Simulation summary

We ran rVV10 on Hf4TiS5Se5 (P3m1) and found that its heat of formation is -1.43 eV/atom.
When PtNi3S6 (R-3) (R-3 order with 12% unlike pairs) is calculated with r2SCAN meta-GGA, the N(E) within ~0.4 eV of E_F is 0.558 states/eV per atom and the ΔE relative to the R3 configuration is 9.908 meV/atom.
When Ni4BSi (P4/mmm) is calculated with r2SCAN meta-GGA, the N(E) within ~0.2 eV of E_F is 0.304 states/eV per atom.
We ran r2SCAN-L on Sc4Ga3Ge (Pmm2) and found that its N(E) within ~0.2 eV of E_F is 0.789 states/eV per atom.
We ran MACE-MPA-0 (machine-learned potential) on MgMn2SiO6 (R3) (remark: not the ground state) and found that its average volume per atom is 10.0 Å^3/atom.
When C10H8Br2Fe (P2_1) (at 3 GPa) is calculated with rVV10, the lowest zone-centre optic mode frequency (negative when imaginary) is 44.29 cm^-1.
When Tm2PdPtBi2 (P-4m2) (on the lattice of Tm2PdPtSb2) is calculated with r2SCAN meta-GGA, the spin polarization near E_F is -81.33 % and the maximum local spin moment is 1.722 Bohr magnetons.
We ran SevenNet-l3i5 (machine-learned potential) on MnV5Cr2 (I4/mmm) (on the lattice of TiV5Cr2) and found that its elastic stiffness c44 is 41.90 GPa, its Voigt-Reuss-Hill Poisson ratio ν_VRH is 0.356, its v_L (polycrystal) is 5.733 km/s, its v_t (polycrystal) is 2.708 km/s and its Debye characteristic temperature from elastic data is 383.4 K.
We ran DFT (PBEsol) on SbSO (I4/mmm) and found that its N(E) within ~0.2 eV of E_F is 0.099 states/eV per atom.
When Sc2Cr2CSi2 (C2/m) (+1% uniaxial strain along [001]) is calculated with DFT (PBEsol), the average volume per atom is 14.0 Å^3/atom.
We ran M08-SO on Ba2HfZrF12 (C222) (+0.5% biaxial strain in the (100) plane) and found that its calculated lowest direct band-gap energy E_dir is 12.32 eV.
We ran r2SCAN meta-GGA on Ni2PdAl (P4/mmm) and found that its average volume per atom is 12.2 Å^3/atom.